Simulation summary

| formula | system | functional | remark | center of the conduction-band V d level relative to the valence band edge [eV] | lower edge of the V d level in the conduction band relative to the VBM [eV] | maximum energy of the V d band within the conduction band (VBM = 0) [eV] | electron filling of the vanadium d level resonant with the conduction band [%] | V contribution to the V d-derived level in the conduction band [%] |
|---|---|---|---|---|---|---|---|---|
| V-doped 2H-WSe$_2$ (P63/mmc) with 3.12% of W sites substituted (5.0×10²⁰ cm⁻³) | layered crystal in bulk form, neutral dopant superlattice, r2SCAN+rVV10 cell parameters of the undoped host, SOC excluded | TASK on r2SCAN+rVV10 geometries | not checked against measurements | 1.87 | 1.63 | 2.03 | 0.0 | 31 |